Computed values

1. HfZr5 (P6/mmm, #191): PBE (remark: doubtful: it includes the strain energy of another functional's geometry) enthalpy of mixing ΔH_mix with respect to pure P6/mmm zirconium and P6/mmm hafnium -20.25 meV per atom